Calculated properties

HSE06 gives the (001) surface plane of orthorhombic KMnO4 in Pnma (thickness t = 3.7 Å) a calculated energy gap of 3.7 eV.